Within r2SCAN meta-GGA, ZrPt2Ni [P4/mmm] is found to have a cell volume per atom of 15.2 A^3/atom.